According to LAK on r2SCAN geometries, an In atom (bonded to 6 O; 3.63 Å from the defect) at an O vacancy holding two H (charge +2; as one H on metal and a hydroxyl; the missing O was bonded to 2 In and 1 Ga; nearest metals Ga at 1.9 Å, In at 2.0 Å, In at 2.3 Å, Ga at 3.3 Å and Zn at 3.6 Å) in InGaZnO4 quenched into the amorphous state at 3 K ps⁻¹ (remark: such values missed their lab check, which had only other elements; a learned potential made the glass) has a ¹¹⁵In C_Q of 197 MHz.